Task: estimate the r2SCANh result for ZnPb2HgS4 (space group P-42m).
Answer: atomic volume 28.4 Å^3/atom